crystal & system & method & remark & mean energy of the majority-spin Mn d level in the conduction band (above the valence band edge) [eV] & bottom of the majority-spin Mn d level in the conduction band (above the valence band edge) [eV] & top of the majority-spin Mn d level in the conduction band (above the valence band edge) [eV] & filling of the majority-spin Mn d level in the conduction band [%] & share on Mn of the majority-spin Mn d level in the conduction band [%] \\
\hline
cubic In$_{2}$O$_{3}$ (space group Ia-3) in which Mn replaces 3.12% of the In atoms (9.5×10²⁰ cm⁻³) & periodic neutral impurity centers of point group 2, first coordination shell of 6 O, pristine r2SCAN lattice vectors, non-SOC calculation & LAK on r2SCAN geometries & not checked against measurements; another form is close in energy, and other methods may prefer it & 2.71 & 2.69 & 2.73 & 0.0 & 61 \\